Simulation summary

Mg4P6N12S (space group I-43m, no. 217), carbon replacing nitrogen, optimal growth conditions for forming the defect by r2SCAN with HSE06 band edges => formation energy for EF in the middle of the band gap 1.90 eV
tungstia (space group P21/c, no. 14) by r2SCAN => E_above_hull 0.0 meV atom⁻¹, cohesive energy 6.44 eV/atom, density ρ 7.25 g cm⁻³, SOC-corrected formation energy -2.298 eV/atom; vs measured: WO3 (monoclinic, P21/c): formation enthalpy = -842.7 kJ/mol (298 K); WO3 (triclinic, P-1): cohesive energy = 6.3084 eV per atom (0 K), density = 7.16 g/cm³
Fe5Al2Si (space group I4/mmm, no. 139), (001) facet, top layer 2 Fe, then FeSi by r2SCAN => workfunction 3.94 eV
scandium orthoarsenate (space group Cmcm, no. 63), (011) facet, top layer 4 O, then As, from the bulk band edges by HSE06 => electron affinity 4.24 eV
zinc-blende boron nitride, interstitial arsenic diffusion, net charge +5 by r2SCAN (remark: In r2SCAN a form with the displaced host atom further from the guest, or the host further rearranged, lies up to 1.0 eV below the lowest compact form) => migration energy (Em) for three-dimensional transport 7.20 eV
CuAu-I ordered InGaAs2 (space group P-4m2, no. 115), vacancy-silicon pair (V_As–Si_In), alloy in an ordered configuration by HSE06 (remark: the host may rearrange around Si_In–v_As(0); shallow levels aren't counted) => most negative thermodynamically stable charge state 0 e
Magnéli phase V8O15, (001) facet, top layer O, then V2O, O, O and O by r2SCAN => workfunction 4.83 eV
NdNi2Al3 (space group P6/mmm), neutral Ni vacancy, Ni-rich by r2SCAN => unrelaxed formation energy E_f 1.48 eV, net magnetic moment change without the 4f contribution 0.0 μB
TiNbC2 (space group P4/mmm) by r2SCAN => heat of formation -0.84 eV/atom
Ga7AlSb8 (space group F-43m, no. 216), silicon replacing gallium, 4a (0, 0, 0) by r2SCAN+rVV10 with HSE06 band edges => (1+/0) charge transition level above the VBM 0.92 eV, (1+/0) charge transition level below the CBM 0.01 eV
MgTe2O5 (space group Pbcn, no. 60), oxygen vacancy, 8d site (0.19, 0.21, 0.18) by HSE06 (remark: further charges may be stable) => (2+/0) charge transition level above the VBM 1.21 eV, (2+/0) charge transition level below the CBM 2.15 eV
MgCdTe2 (space group Cm), Co on Mg's site, site 2a at 0.25 0 0.75, in the growth that favours it most by r2SCAN+rVV10 with HSE06 band edges => formation energy for EF in the middle of the band gap 0.54 eV
magnesium metavanadate (space group Amm2, no. 38), (100) facet, top layer a half layer of VO, then 2 O, from the bulk band edges by r2SCAN => electron affinity 6.03 eV
Mg2Cd3Se5 (space group I-4m2, no. 119), lithium replacing magnesium, optimal growth conditions for forming the defect by r2SCAN+rVV10 with HSE06 band edges (remark: further charges may be stable) => energy of formation for net charge +1 with the electron chemical potential at the VBM 1.12 eV, energy of formation for net charge 0 with the electron chemical potential at the VBM 1.09 eV, energy of formation for net charge -1 with the electron chemical potential at the VBM 1.49 eV
barium chromate(V) (space group C2, no. 5), (001) facet, top layer Ba, then 3 O by r2SCAN+U => E_surf 0.53 J/m2
c-diindium trioxide, fluorine-zinc pair (F_i–Zn_In) by PBE0 (remark: Zn_In–F_i(+1) can rearrange into a lower defect; Zn_In–F_i can rearrange into a lower defect; the host may rearrange around Zn_In(+1); F_i can rearrange into a lower defect) => binding energy Eb (isolated defects minus complex) for Zn_In^{1+} + F_i^{0} → (Zn_In–F_i)^{1+} 0.26 eV